Computed values

When CH$_{3}$CH$_{2}$I* decomposition to C$_{2}$H$_{5}$* and I* on the (0001) face of ruthenium carrying 2.5 acetylacetonate groups per square nanometer (1.59 nm² cell, acac: acetylacetonate) is calculated with RPBE//rev-vdW-DF2 (remark: any barrier to entering the layer is left out), the TS energy vs. gas-phase reactant is 1.32 eV.
When CpH adsorbed on Al-terminated D023-ZrAl3(110) is calculated with rev-vdW-DF2, the adsorption-induced change in zero-point energy is 0.03 eV, the net atoms-in-molecules (AIM) charge of the adsorbate is -1.08 e, the ΔΦ upon adsorption (1 adsorbate per 1.47 nm²) is 0.03 eV and the top harmonic vibrational frequency of the adsorbed species is 3111 cm^-1.
When Ge on La's site next to Zr on La's site in hexagonal La2O3 in P-3m1 (charge -2, atom: O with 1 Zr at 2.03 Å and 2 La at 2.32 to 2.33 Å, 2.0 Å from the defect) is calculated with r²SCAN ΔSCF (remark: such values missed their lab check), the O 1s core-level shift relative to the same site in the perfect crystal is -0.13 eV, the O 1s BE shift referenced to the mean over O sites in the pristine host is 0.00 eV, the initial-state contribution to the O 1s core-level shift relative to the same site in the perfect crystal is -0.15 eV and the final-state relaxation contribution to the O 1s BE shift from the perfect-lattice value at the same site is 0.02 eV.
We ran ωB97M-V//ωB97X-D3(BJ) on the gas-phase insertion NiCl2 + SiF2 → Ni(SiClF2)Cl (remark: this method missed its lab check on activation energies) and found that its enthalpy of the transition state at 298 K relative to the separated reactants for step 2 of 2 on the triplet pathway is -87.9 kJ/mol.
We ran DFT-PBEsol on the band of the wag of NH2 bonded to Ga (4 modes per cell) at the reacting site before the step N-H* + HfCl4 → N-HfCl3* + HCl on GaN(10-10), with one NH2 on each top Ga and one H on each top N (1.0 nm² cell) (remark: not checked against measurements) and found that its infrared intensity I$_{⊥}$ (per cell, field perpendicular to the surface plane) is 17 km/mol.
When the band of the bend of OH bonded to Ga and Hf (mixed with the Hf-O stretch of O bonded to Ga and Hf; Hf-O stretch of OH bonded to Hf; one mode per cell) at the reacting site after the step Hf-O-H* + GaMe3 → Hf-O-GaMe2* + CH4 (earlier: HfCl4 binds at O-H and loses Cl as HCl, then H2O replaces the grafted group's Cl with OH, releasing HCl (three times)) on alpha-cristobalite SiO$_{2}$ (101) surface carrying 4.9 × 10¹⁴ single silanols/cm² (cell covering 1.6 square nanometres) is calculated with DFT-PBEsol (remark: not checked against measurements; the product may have lower forms; rough, from few k-points), the in-plane IR intensity per cell (x + y) is 30 km/mol.
When a C atom (bonded to H, 2 C and Co; one of 5 alike) of intact adsorbed CoCp(CO)2 on clean monoclinic ZrO$_{2}$(-111) surface (θ = 0.75 nm⁻²) is calculated with r²SCAN on r²SCAN+rVV10 geometries (remark: less sure, as electrons probably drifted into a level that the hole pulls down), the Bader charge on C in the core-hole state, including the charge of the hole is -1.23 e and the extra electrons in the adsorbate's Bader volumes with the core hole relative to the ground state (overestimate of charge transfer) is 0.21.
When a vacuum-separated Hf$_{0.5}$Zr$_{0.5}$O$_{2}$ (111) slab containing 6 cation planes and constructed from the non-centrosymmetric orthorhombic structure (space group Pca2_1) (c as polar axis, alternating Hf and Zr planes, 1×2 cell, positive face terminated by 2 OH⁻ and negative face by 2 H⁺, 2 La for Hf with 1 O vacancy per cell of 91 Å², dopants in the outermost cation layer on the negative side) is calculated with r²SCAN+rVV10 (remark: not checked against measurements; includes a lasting rearrangement of the host; sensitive to the arrangement of H), the change in E$_{vac}$(positive polar face) − E$_{vac}$(negative polar face) due to doping is 0.55 eV.
We ran DD-r²SCAN on iron substituting for tin in rutile O$_{2}$Sn in P4$_{2}$/mnm, no. 136 (charge-state-specific ground-state geometry) (remark: not checked against measurements) and found that its relaxation volume for q = -1, E$_{F}$ at the VBM is -1.9 Å3 and its trace of the relaxation volume tensor for q = -1, E$_{F}$ at the CBM is -10.5 Å3.
When Rh in solid solution in ZrC (zirconium carbide) in Fm-3m, no. 225 (Δμ$_{i}$ ≤ 0 and vacancy E$_{f}$ ≥ 0 as the only bounds on the rich limits, no limits from other compounds) is calculated with RPBE on r²SCAN geometries (remark: the same calculation in r2SCAN missed its lab check), the Zr-rich equilibrium activation enthalpy of diffusion via V_C, with its most stable site as the zero of energy is 2.13 eV and the equilibrium activation energy Q for diffusion via C vacancies in the C-rich limit, measured from its lowest-energy site is 4.73 eV.
When a defect pair of the hydrogen interstitial and silicon substituting for hafnium in baddeleyite-type HfO$_{2}$ (spin-polarized, total moment 1 μB at charge state 0 and 0 μB at charge state -1) is calculated with DD-r²SCAN (remark: one charge is never the lowest (negative U); one vibration describes it poorly; the host also self-traps holes; such barriers missed their lab check, and real ones can be far lower), the classical thermal barrier for hole capture from the 1D configuration-coordinate model, starting charge state -1 is 0.15 eV and the Marcus hole-capture barrier, q = -1 is 0.00 eV.
When a Si atom (bonded to 4 Si at 2.36 to 2.42 Å; 2.4 Å from the defect's centre; 1.5 Å into the Si from the interface) at a Si vacancy (charge -1; spin moment 1 μB; 0.9 Å into the Si from the interface) in a stack of SiO2 on Si(111) is calculated with HSE06 ΔSCF (remark: atoms' shifts narrowly missed their lab check; one small model of the interface; the mean of any spin-split line; the carrier is trapped on other atoms nearby; the frozen core made Si's shifts 12% too large in test molecules), the Si 2p binding energy shift with respect to the same atom without the defect is -0.40 eV.
When a Zn atom (bonded to 4 O; 3.80 Å from the defect) at an O vacancy with one H 4.0 Å away (charge -1; as H on metal; the missing O was bonded to 2 In and 1 Ga; the metals nearest to the vacant site are Zn at 1.7 Å, In at 2.0 Å, In at 2.5 Å, Zn at 3.0 Å and Ga at 3.5 Å) in amorphous InGaZnO$_{4}$ quenched at 270 K/ps is calculated with DFT-r2SCAN (remark: such values missed their lab check; a learned potential made the glass; it may ionize in a larger cell; metals trap two of the electrons, and in HSE06 such forms are almost never as stable as charge +1), the ⁶⁷Zn quadrupole coupling C_Q (eQV_zz/h) is -12.9 MHz and the quadrupolar asymmetry is 0.57.
We ran ωB97M-V/C-PCM//B3LYP-D4 on the aqueous reaction of water with the Y$_{2}$O$_{3}$ model cluster Y(OH)F(H$_{2}$O)-OY(OH)$_{2}$(H$_{2}$O) that breaks the Y–O bond (microsolvated by 3 additional waters, hydrolysis in pure water) (remark: this method missed its lab check; the metal has fewer neighbors than in many solids, so may react far more easily than its film; the metal may hold too few waters; ωB97M-V's barriers on metals are below measured ones; forms with a further bridge, which can be much lower, were left out) and found that its ΔG‡(25 °C, largest rise from reactants or any earlier minimum) is 49.0 kJ/mol and its log10 of the per-bond transition state theory rate in s⁻¹ at 25 °C in pure H2O is 4.2.
We ran RPBE//rev-vdW-DF2 on Cl elimination from adsorbed cyclo[CH(SiCl$_{2}$)CHCHCHCH] to adsorbed cyclo[CH(SiCl)CHCHCHCH] plus adsorbed Cl on the Si-terminated Mo$_{5}$Si$_{3}$(110) surface (remark: the barrier may be too low, as DFT didn't follow the whole path) and found that its activation barrier relative to the adsorbed reactant is 0.35 eV.
When an O atom (bonded to 1 In and 2 Ga; to 2 In and 2 Ga without the defect; 2.59 Å from the defect) at interstitial H (charge -1; as a hydroxyl; nearest metals Ga at 2.3 Å, Ga at 2.5 Å, In at 2.6 Å, In at 3.1 Å and In at 3.2 Å) in a-InGaZnO (In:Ga:Zn = 3:2:1) is calculated with DFT-r2SCAN (remark: not checked against measurements; a learned potential made the glass; metals trap two of the electrons, and in HSE06 such forms are almost never as stable as charge +1; includes a lasting rearrangement of the glass; without the cell's charged background, about 0.2 eV higher per unit of positive charge; with the core hole its sign may differ), the O 1s binding energy shift without final-state effects, relative to the O average in the defect-free film is -0.86 eV and the change in the atom's initial-state O 1s binding energy on introducing the defect is -1.39 eV.
We ran DD-PBE0 on r²SCAN geometries on an extra Mg atom in amorphous ZrSiO4 (Fermi level at mid-gap) (remark: not checked against measurements; a learned potential made the glass) and found that its most stable charge state is 2 e.
When the reaction CH3N(CH2)CH2* → CH2N(CH2)CH2* + H* on Al/Cu-terminated η2-CuAl(001) (axes b < c < a) is calculated with rev-vdW-DF2 (remark: this method missed its lab check), the activation barrier relative to the adsorbed reactant is 1.39 eV.
We ran r²SCAN ΔSCF on r²SCAN+rVV10 geometries on a C atom (in C5H5; bonded to 2 H and 2 C) of reacted MgCp2 (turned into C10H10ClMg (with Cl from the slab, on Cl and Si)) on Si$_{0.5}$Ge$_{0.5}$(100)-2×1 with 1 ML of Cl (one on every dimer atom) (θ = 0.82 nm⁻²) (remark: not checked against measurements; one random arrangement of the alloy; other products may be lower) and found that its carbon 1s core-electron binding energy shift (ΔCEBE) relative to the C site bonded to H, 2 C and Mg in a free magnesocene molecule is 0.31 eV, its ΔE$_{i}$ of the C 1s level w.r.t. C bonded to H, 2 C and Mg in gaseous MgCp2 is 1.49 eV and its carbon 1s shift, final-state (screening) part, relative to C bonded to H, 2 C and Mg in gaseous magnesocene is -1.18 eV.
When a defect pair of a missing gallium atom and silicon substituting for gallium in GaAs (gallium arsenide) (charge 0, spin 1, about C1 symmetry, nucleus: As with 3 Ga at 2.43 to 2.46 Å, 3.66 Å from the atom with the most spin) is calculated with DFT-HSE06 (remark: the ground state is unsure; rough, as it's sensitive to the k-mesh), the ⁷⁵As NQCC is -33.2 MHz and the η$_{EFG}$ is 0.32.
We ran ωB97M-V/SMD//B3LYP-D4 on the aqueous reaction of water with the InSb model cluster In(OH)$_{2}$(H$_{2}$O)-SbH$_{2}$ that breaks the In–Sb bond (microsolvated by 3 additional waters, hydrolysis in pure water) (remark: this method missed its lab check; the change with temperature is unreliable; B3LYP-D4 and ωB97M-V disagree, so the saddle may be misplaced; the metal has fewer neighbors than in many solids, so may react far more easily than its film; the metal may hold too few waters; ωB97M-V's barriers on metals are below measured ones) and found that its ΔG‡(80 °C, largest rise from reactants or any earlier minimum) is 123.6 kJ/mol, its log10 of the per-bond transition state theory rate in s⁻¹ at 80 °C in pure H2O is -5.4, its ΔG‡(160 °C, largest rise from reactants or any earlier minimum) is 137.4 kJ/mol and its log10 of the per-bond transition state theory rate in s⁻¹ at 160 °C in pure H2O is -3.6.
We ran RPBE//r²SCAN+rVV10 on the etch step *AlCl2 + Cl2(g) → *AlCl2-Cl + Cl (on 1 Al and 1 N), where Cl is shared with Al (Cl2 splitting its Cl-Cl bond; once the site has reacted with 2 Cl2) on AlN (10-10) surface, no adsorbates (simulation cell with a 0.93 nm² cross-section parallel to the surface) (remark: not checked against measurements) and found that its pre-reaction adsorption energy, negative for a bound state is -0.61 eV.
We ran r²SCAN+rVV10 on the nickel interstitial in AsIn$_{4}$P$_{3}$ in P-43m, no. 215 (chemically ordered alloy) and found that its Bader charge on Ni for defect charge state q = +1 is 0.21 e and its Bader charge on Ni for defect charge state q = 0 is 0.02 e.
We ran r²SCAN on HSE06 geometries on a scandium substitutional in C in Fd-3m, no. 227 (charge 0, spin 1/2, about Cs symmetry, nucleus: C with 3 C at 1.46 to 1.51 Å and 1 Sc at 1.86 Å, with the most spin, mean of 2 alike) (remark: in a test radical the isotropic part was over 25% off the all-electron value) and found that its A$_{iso}$(¹³C) is 56.5 MHz and its axial component b of the carbon-13 hyperfine tensor (A∥ = a + 2b) is 39.5 MHz.
When Cr on Al's site in α-Al2O3 in R-3c (charge +2, spin 1/2, about C1 symmetry, nucleus: O with 1 Cr at 1.78 Å and 3 Al at 1.92 to 2.16 Å, 1.78 Å from the atom with the most spin) is calculated with r²SCAN on HSE06 geometries (remark: in a test radical the isotropic part was over 25% off the all-electron value), the isotropic hyperfine parameter a for ¹⁷O is 1.86 MHz and the axial component of the ¹⁷O hyperfine tensor, (A∥ − A$_{iso}$)/2 is -12.0 MHz.
When H$_{3}$PO$_{4}$-induced Ge–N bond rupture in the oxidized germanium nitride surface model GeF$_{3}$-NHGe(OH)$_{3}$ under aqueous conditions (3 additional explicit water molecules, 1 M etchant, associative mechanism) is calculated with ωB97M-V/C-PCM//B3LYP-D4 (remark: this method missed its lab check), the ΔG‡(25 °C, largest rise from reactants or any earlier minimum) is 64.9 kJ/mol and the log10 of the Eyring rate constant per bond (s⁻¹) at 25 °C and 1 M etchant is 1.4.
We ran LAK with a full core hole on r²SCAN geometries on an O atom (neighbours Ga at 1.98 Å (which has 4 O), Zn at 2.11 Å (4 O), In at 2.12 Å (5 O), Ga at 2.22 Å (5 O); 2.39 Å from the defect) at an O vacancy (charge 0; the missing O was bonded to 3 In and 1 Ga; nearest metals In at 1.5 Å, Ga at 1.8 Å, In at 2.3 Å, In at 2.4 Å and Zn at 3.0 Å) in a-InGaZnO (In:Ga:Zn = 3:1:2) (broadening of 1 eV, energy axis shifted so the ZnO peak matches experiment) (remark: such values missed their lab check; a learned potential made the glass; it may ionize in a larger cell) and found that its leading-edge position of the O K-edge XAS at σ$_{abs}$ = 0.25 Mb is 531.13 eV, its center of gravity of the O K-edge absorption from 528 to 548 eV is 538.44 eV, its E$_{peak}$ (O K-edge XAS, peak 1 of 3) is 535.1 eV, its photon energy of O K-edge absorption peak 2 of 3 is 537.7 eV and its energy position of peak 3 of 3 in the O K-edge absorption spectrum is 545.7 eV.
We ran rev-vdW-DF2 on the reaction H2O* → OH* + H* on Ir(211) precovered with 9.1 O per nm² (1.09 nm² cell) (remark: not checked against measurements; the layer rearranges into a lower form than its reference; the layer rearranges into a higher form than its reference, and a lower one may exist; the layer has a lower arrangement that the search missed; the search may have missed a lower arrangement of the layer) and found that its reaction energy at infinite separation of the adsorbed species is 0.75 eV.
When a polar Pca2_1 ZrO$_{2}$(001) slab between the Ti faces of two TiN(111) electrodes shorted together (8 cation planes thick, rock-salt TiN strained to fit the film, abrupt single-domain model, polarization counted from cubic fluorite, with 1/2 O added and 1/2 H added for each outermost cation at its top interface) is calculated with LDA on r²SCAN+rVV10 geometries (remark: not checked against measurements; a band edge is near the Fermi level in r2SCAN+rVV10, so carriers may spill into the film; electrons in the film probably pin an interface's barrier; such voltages were far off in lab checks, mostly with the wrong sign), the internal bias voltage at zero displacement field (top minus bottom electron barrier height) is 0.19 V.
We ran RPBE//rev-vdW-DF2 on the surface reaction RhCl(PF3)2(ads) + Al(ads) → Rh(PF3)2(ads) + AlCl(ads) on Rh(100) (remark: this method puts whole depositions too far uphill; a bond is so stretched that an adsorbate may be little more than its pieces; a ligand is bound by another atom than usual) and found that its reaction energy at infinite separation of the adsorbed species is -0.56 eV.
We ran ωB97M-V//ωB97X-D3(BJ) on the post-reaction complex of the gas-phase protolysis HfH$_{2}$I$_{2}$ + H$_{2}$ → HfH$_{3}$I + HI (spin-zero state) (remark: not checked against measurements) and found that its ΔH_298 with respect to the isolated reactants is 154.2 kJ/mol.
We ran r²SCAN-D4//ωB97X-D3(BJ) on the gas-phase dissociative ionization e⁻ + SbMe2(NEtMe) → SbMe2⁺ + NEtMe + 2 e⁻ (remark: not checked against measurements) and found that its thermochemical threshold at 0 K is 9.56 eV.